Calculated properties

Within r²SCAN ΔSCF on r²SCAN+rVV10 geometries, an N atom (in C10H24N3W; bonded to C and W, and to Hf of the surface) of the adsorbed product of the step O-H* + W(NtBu)2(NMe2)2 → O-W(NtBu)2(NMe2)* + HNMe2 on hydroxylated m-HfO2(-111) with terminal and bridging OH coverages of 2.3 and 2.3 nm⁻² (coverage 0.76 per nm²) (remark: its lab check passed, but had no case like this; the product may have lower forms) is found to have a N 1s BE (vs. E_vac of the adsorbate-free surface, one-point calibration to experiment) of 401.85 eV. Within rev-vdW-DF2, the reaction Mo(C6H6)2* + O* → Mo(cyclo[CCHCHCHCHCH])(C6H6)* + OH* on Mo(110) precovered with 9.1 O per nm² (1.75 nm² cell) (remark: this method missed its lab check on clean surfaces' barriers; the barrier may be far too high, as the path may not begin at the reactant's lowest pose; the clean surface's cell may differ in width) is found to have a coverage-induced shift of the transition-state energy from its clean-surface value, both relative to the gas phase of 0.95 eV. *CHCCHC → *CCHCC + *H on the Al/Ru-terminated RuAl(110) facet was studied in rev-vdW-DF2, where its d_TS(C-H), breaking bond equals 1.56 Å, its ν_imag of the transition state (magnitude, slab frozen) equals 915 cm^-1, its Bader charge on the adsorbate in the transition state (net) equals -1.79 e and its ΔE_ZPE‡ for the forward reaction equals -0.16 eV. Sr-doped polar orthorhombic Hf0.5Zr0.5O2 (Pca2₁) with Sr on 3.12% of cation sites and charge-compensating vacancies on 1.56% of O sites ((111) film at +3% biaxial strain, one quasi-random Zr16Hf15SrO63 cell, uniform polarization reversal with the polar and spacer layers swapping roles) was studied in LDA (remark: not checked against measurements), where its ΔE between final and initial polarization states, E_final − E_initial, with dopants kept on their original sites equals 8.8 meV per formula unit and its P_s along c (ΔP/2) equals 43.9 μC cm⁻². Within a mean-field microkinetic model on RPBE//rev-vdW-DF2 (worse than guessing on published processes), thermal, non-plasma ALD of ruthenium films on Ru(10-11) from Ru(cyclohexadiene)(CO)3, O3 and H2 in sequence (doses: 10 Pa for 2 s then 100 Pa for 10 s then 100 Pa for 10 s, with 5 s purges, chd: 1,3-cyclohexadiene) (remark: this model missed its lab check; the precursor already loosens a ligand as it lands; the model has no sink for the precursor's carbon, so any that stays limits growth; saturation is unsure, as dense layers rebuild the surface; unlimited, CVD-like growth from an endless supply of gas) is found to have a net Ru atom uptake per ALD cycle at 100 °C of 19 atoms/nm² and a net Ru atom uptake per ALD cycle at 200 °C of 2500 atoms/nm². Within PBEsol on HSE06 geometries, a C dangling bond (backed by three Si) with added F (charge 0; 0.2 Å into the 4H-SiC from the interface at the C face (000-1) of 4H-SiC; nearest its centre are C at 0.7 Å, F at 0.7 Å and Si at 2.1 Å) in a stack of SiO2 on the (0001) and (000-1) surfaces of 4H-SiC (remark: atoms' shifts narrowly missed their lab check; one small model of the interface) is found to have a defect-induced initial-state ΔE_B(O 1s) for one atom at a distance of 3.1 Å from the defect center of -0.05 eV, a defect-induced initial-state ΔE_B(Si 2p) for one atom at a distance of 3.1 Å from the defect center of -0.08 eV, an initial-state contribution to the defect-induced Si 2p binding-energy shift ΔE_B of an individual atom 3.2 Å from the defect center (algebraically lower of 2 distinct shifts at that distance) of -0.09 eV, an initial-state Si 2p BE shift due to the defect for the atom with the higher of 2 distinct values 3.2 Å from its center of -0.02 eV, a defect-induced initial-state ΔE_B(O 1s) for one atom at a distance of 3.3 Å from the defect center of -0.17 eV and a defect-induced initial-state ΔE_B(O 1s) for one atom at a distance of 3.5 Å from the defect center of -0.12 eV. Within PBEsol, diffusion of the pair of substitutional W and a vacancy on Al sites along the Σ5 (310)[001] symmetric tilt grain boundary in CsCl-type RhAl (remark: not checked against measurements) is found to have a diffusion barrier along [1-30] of 4.51 eV. Within r²SCAN + T-matrix and Boltzmann transport, H_i in Te1 Zn1 (F-43m) (charge -1, no free-carrier scattering, 1e20 defects/cm³) (remark: this method missed its lab check on dopants that give free carriers; the defect's scattering is probably a little low; rough, as an atom is too loosely held to be harmonic) is found to have a lattice thermal conductivity reduction at 300 K of 61 % and a defect-induced thermal resistivity at 300 K of 85 m K/kW. An unsupported (0001) film with a thickness of 0.65 nm, made of Os (P63/mmc) (3 atomic layers, with 7.7 N atoms/nm² adsorbed in an ordered layer on the top face, 300 K, current along [1-100]) was studied in PBEsol + non-self-consistent spin-orbit coupling on rescaled r²SCAN geometries (remark: not checked against measurements), where its ballistic conductance normalised to width equals 10.3 G₀/nm, its specific ballistic conductance G_b/A equals 1.23 ×10¹⁵ S/m², its bulk-normalized ballistic conductance per area equals 1.13, its electrical conductivity normalized to the bulk value for the same constant relaxation time equals 0.663 and its ballistic conductance relative to the clean film along the same crystal direction equals 0.846. A Si dangling bond (backed by three Si, a centre of the Pb family) with added H near the interface of SiO2 on Si(001) (model 2) (1.3 Å into the Si from interface 2) was studied in r2SCAN (remark: one site in one model; shallow levels aren't counted; a lower structure may be missing), where its stable charge state throughout the Si band gap equals 0.00 e. the reaction ScI2* + H* → ScI* + HI* on Sc/Si-terminated ScSi(010) (axes c < a < b) was studied in harmonic transition-state theory on r²SCAN+rVV10//rev-vdW-DF2 (remark: the same calculation in rev-vdW-DF2 missed its lab check on barriers; close to its periodic image, so may depend on the cell's size; a lower minimum lies just before the saddle; no saddle, and the path may rise further), where its log10 of the forward rate constant in site⁻¹ s⁻¹ at 200 °C and unit coverages equals -21.4, its log10 of the forward rate constant in site⁻¹ s⁻¹ at 300 °C and unit coverages equals -15.2 and its log10 of the forward rate constant in site⁻¹ s⁻¹ at 400 °C and unit coverages equals -10.8. The reaction Si3H8(g) → SiH(SiH3)2* + H* (dissociative adsorption) at two neighbouring atoms of a step's edge (bare Si and bare Si) on otherwise H-covered Si(001)-2×1 with unrebonded SB steps (4.73 nm² cell) was studied in r²SCAN+rVV10 (remark: not checked against measurements), where its ΔE_ads before reaction (negative if bound) equals -0.46 eV and its E_rxn (product vs. separated reactants) equals -2.48 eV. Within RPBE on rescaled r²SCAN geometries, F_i in Si2 V1 (P6222) (most stable site, F next to 1 Si and 2 V, F taken from HF with release of H2) (remark: not checked against measurements) is found to have an E_sol (no ZPE) of 4.44 eV and a zero-point-corrected dissolution energy (zero-point term from r²SCAN) of 4.42 eV. Cd_Ga-F_i in hexagonal GaN (charge -1, spin 1/2, about C1 symmetry, nucleus: Cd with 4 N at 2.15 to 2.52 Å and 1 F at 2.37 Å, part of the defect, 2.52 Å from the atom with the most spin) was studied in r²SCAN on HSE06 geometries (remark: the isotropic part lacks core polarization), where its A_iso(¹¹¹Cd) equals 212 MHz and its ¹¹¹Cd dipolar hyperfine constant A_dip (A∥ = A_iso + 2A_dip) equals -21.1 MHz. Within transition-state theory on PBEsol with r²SCAN+rVV10's prefactor, an adsorbed Mg monomer at a type-B step (triangular microfacet) on Al(111) (remark: the same calculation in r2SCAN+rVV10 missed its lab check on barriers; the prefactor is assumed, and may be tenfold off; only a scale, as the barrier is under 3 kT) is found to have a rate constant k(25 °C) per path for descent of the step by the exchange mechanism of 6.3e+11 s⁻¹, a rate constant k(100 °C) per path for descent of the step by the exchange mechanism of 8.5e+11 s⁻¹, a rate constant k(250 °C) per path for descent of the step by the exchange mechanism of 1.2e+12 s⁻¹ and a rate constant k(400 °C) per path for descent of the step by the exchange mechanism of 1.4e+12 s⁻¹. a bilayer of α-In2Se3-type In2Te3 (fourfold side down) in AbBcA AbBcA stacking (sites lettered from the bottom, anions in capitals) was studied in optB86b-vdW (remark: not checked against measurements; rough, as the gap is nearly or fully closed; a layer's own planes slip at some shifts, so it may keep its form only by symmetry), where its electrostatic potential difference (vacuum above minus vacuum below) equals -1399.0 mV. Within r2SCAN, interstitial N at the coincidence interface of Si-terminated NiSi2(111) with N-terminated TiN(111) (one solute atom per 0.88 nm², matched at 7:12 surface cells, rotated by 10.9°, TiN strained by -2.8% and -2.8%) (remark: not checked against measurements; an idealized interface, with no sites tried inside the TiN; the fracture surfaces are metastable; the conductor would break within itself first) is found to have a surface segregation energy of an interstitial solute from bulk NiSi2 onto the NiSi2 fracture surface (< 0 when bound) of -2.46 eV. Al on In's site next to Mo on In's site in bixbyite In2O3 (Ia-3) (charge +1, spin 1, on the In site with 6 O at a mean 2.18 Å and the In site with 6 O at a mean 2.19 Å, about C1 symmetry, nucleus: Mo with 6 O at 2.01 to 2.17 Å, part of the defect and with the most spin) was studied in DD-PBE0 on HSE06 geometries, where its spin-up minus spin-down electron count in the atom's Voronoi cell equals 1.629 electrons. a single Y adatom on Ti(0001) was studied in RPBE (remark: the same calculation in r2SCAN+rVV10 missed its lab check on metal adatoms), where its ΔE_ads from the free atom (negative = exothermic) equals -4.177 eV. a bilayer of GaSe-type In2SeTe (Se-In-In-Te from the bottom) in AbbA CaaC stacking (sites lettered from the bottom, anions in capitals) was studied in rev-vdW-DF2 with spin-orbit coupling (remark: not checked against measurements), where its computed energy gap equals 0.48 eV. Within ωB97M-V/C-PCM//B3LYP-D4, Sn–O bond cleavage in Sn(OH)3-OSn(OH)3 (a cluster model of SnO2) by HF2⁻ in aqueous solution (3 further explicit waters, etchant at 1 mol/L, a path on which the metal first binds the new group) (remark: this method missed its lab check; includes the metal's uptake of water; the metal may hold too few waters; forms with a further bridge, which can be much lower, were left out) is found to have a Gibbs free energy of the reactant complex relative to the separated reactants at 25 °C of -103.8 kJ mol⁻¹, a Gibbs free energy of the first transition state (Sn-F bond formation and H transfer) relative to the separated reactants at 25 °C of -90.2 kJ mol⁻¹, a Gibbs free energy of the first intermediate (bond intact, new non-water ligand on the metal) relative to the separated reactants at 25 °C of -131.0 kJ mol⁻¹, a Gibbs free energy of TS2 (Sn–F bond formation) relative to the separated reactants at 25 °C of -101.4 kJ mol⁻¹, a free energy of intermediate 2, with the bond unbroken and a new non-aqua ligand on the metal centre, relative to the isolated reactants at 25 °C of -171.6 kJ mol⁻¹ and a ΔG‡ for Sn-O bond cleavage via TS3 measured from the separated reactants at 25 °C of -120.6 kJ mol⁻¹. The reaction Zr* + 4 F* + 3 Hacnac(g) → Zr vacancy + ZrF(acnac)3(g) + 3 HF(g) (acnac = 4-iminopent-2-en-2-olate) at a top Zr atom (originally bonded to 6 F) on β-phase ZrF4(100) (1.54 nm² cell) was studied in HSE06-D3(BJ)//r²SCAN+rVV10 (remark: r2SCAN+rVV10 missed its lab check on which materials etch), where its overall reaction energy, normalized per atom removed equals 3.51 eV. An ordered monolayer of the amine C12H27N (R-NH2 → RNH2*, R = dodecyl) on pristine (100) face of MgO (3.25 molecules per nm², 2 per cell) was studied in rev-vdW-DF2 (remark: this kind of calculation missed its lab check; such tilts were far too large), where its mean θ_tilt (tail axis to surface normal) equals 56 °. Within HISS, a Ge DB backed by three Ge atoms near the Ge(001)/GeO2 interface (0.9 Å into the Ge from interface 1, total charge 0, reaction: Ge-F + H2O → Ge-OH + HF) (remark: one path at one site in one model; an end point may not be fully relaxed; not checked against measurements) is found to have a reaction energy ΔE_r (E_FS − E_IS) of 0.12 eV. Ni_Li in ferroelectric LiTaO3 (R3c) was studied in DD-RSH-CAM (remark: this method missed its lab check on levels), where its 300 K emission peak width (FWHM) for capture of a CBM electron by the +2 charge state equals 0.73 eV. Within r²SCAN on HSE06 geometries, F_O-F_O in rutile TiO2 (charge +1, spin 1/2, about C1 symmetry, nucleus: O with 3 Ti at 1.86 to 2.02 Å, 2.02 Å from the atom with the most spin) (remark: this charge is never the stable one; in a test radical the isotropic part was over 25% off the all-electron value) is found to have an isotropic ¹⁷O HFCC of 3.96 MHz and a ¹⁷O anisotropic HFCC A_aniso (A∥ = A_iso + 2A_aniso) of -1.88 MHz. Within rev-vdW-DF2, an ordered monolayer of the phosphonic acid C2H7O3P (R-PO(OH)2 → RPO3H* + H*, R = ethyl, H* on a surface anion) on unpassivated (10-10) face of wurtzite ZnO (3.98 molecules per nm², 2 per cell) (remark: a proton has passed between the heads, so the equation gives their average form) is found to have an average number of bonds to the surface of 1.5 per molecule and an average O(molecule)–Zn(surface) bond distance of 1.93 Å. Within binary-encounter-Bethe (BEB) theory on G0W0 levels//ωB97X-D3(BJ), gaseous AlMe2(NC4H8) (name: dimethyl(pyrrolidino)aluminium) (remark: not checked against measurements) is found to have an E(σ_max) for electron-impact ionization of 70 eV. Within binary-encounter-Bethe (BEB) theory on G0W0 levels//ωB97X-D3(BJ), gaseous Al(NH2)3 (name: triamidoaluminium) (remark: not checked against measurements) is found to have a total electron impact ionisation cross-section at 10 eV of 0.138 Å², a total electron impact ionisation cross-section at 12 eV of 0.851 Å², a total electron impact ionisation cross-section at 15 eV of 2.10 Å², a total electron impact ionisation cross-section at 20 eV of 4.61 Å², a total electron impact ionisation cross-section at 30 eV of 8.09 Å² and a total electron impact ionisation cross-section at 50 eV of 10.9 Å². Within HISS, O vacancy decorated with 2 H atoms near the amorphous HfO2/amorphous InGa3Zn2O8 interface (1.4 Å into the amorphous InGa3Zn2O8 from interface 1) (remark: one site in one model; includes a wider rearrangement of the stack; a lower structure may be missing; the passivant doesn't stay bonded at the defect; not checked against measurements) is found to have a DFT reaction energy of passivation against H2 molecules, E_F at mid-gap in amorphous InGa3Zn2O8 (negative values exothermic) of -3.88 eV. Within optB86b-vdW on r²SCAN geometries, vacancy-mediated Pd diffusion in C1 Hf1 (Fm-3m) (on Hf's site, paired with a vacancy of Hf, rich limits set by the pure elements or spontaneous vacancies, ignoring other compounds) (remark: the same calculation in r2SCAN missed its lab check; a lower path may be missing; diffusion in real samples may be far faster) is found to have a diffusion activation energy at the equilibrium vacancy concentration under Hf-rich conditions of 11.74 eV and a diffusion activation energy at the equilibrium vacancy concentration under C-rich conditions of 10.32 eV. Mo_Al in corundum (Al2O3) (charge +2, spin 1/2, about C1 symmetry) was studied in PBEsol on HSE06 geometries, where its integrated spin density summed over all Al sites equals 0.03 electrons, its integrated spin density summed over all Mo sites equals 0.73 electrons and its integrated spin density summed over all O sites equals 0.24 electrons.